First-principles data

- MnFe₂Co₂ (Imm2), Ir-on-Co substitution (next to 3 Co, 5 Fe and 4 Mn), 1 in 14: DFT-r2SCAN (remark: doubtful: it includes the strain energy of another functional's geometry) substitution energy E_sub -1.4 eV
- Sn3GeO8 (Cmmm), In substituting for Sn (site 2 of 2), 1 in 6: DFT-PBEsol substitution energy E_sub 2.2 eV
- SnSi₃ (P3̄m1), B-on-Si substitution (next to 4 Si), 1 in 24: DFT-PBEsol substitution energy E_sub 0.8 eV
- Pt2SSe2Te (Pm), P substituting for Se (site 1 of 2), 1 in 8: DFT-PBE (remark: doubtful: it includes the strain energy of another functional's geometry) substitution energy E_sub 0.3 eV